Within r2SCAN+rVV10, a Gd-for-Bi substitution in rhombohedral Bi<sub>2</sub>Se<sub>3</sub> is found to have a nearest-neighbour Gd–Se distance, charge state 0 of 2.88 Å and a displacement of Gd from the lattice site in charge state 0 of 0.10 Å.